DFT results

ordered Hf0.5Ti0.5Se2 (P21/m), P21/m order with 25% unlike pairs by GGA-PBE → energy relative to the P21/m order with 50% unlike pairs -5.303 meV/atom